Simulation summary

Calculations on CuAu3S2 in R-3m with r2SCAN+rVV10 yield an electron effective mass of 0.26 m_e.
Calculations on Cd2Ge3O8 in C2/m with r2SCAN meta-GGA yield an electron effective mass of 0.27 m_e.
Calculations on ordered Ba0.5Sr0.5Cu2O2 in I-4m2 with r2SCAN meta-GGA yield an electron effective mass of 0.40 m_e.
Calculations on Cu3CdSeI3 in P-3m1 with r2SCAN+D4 yield an electron effective mass of 0.36 m_e.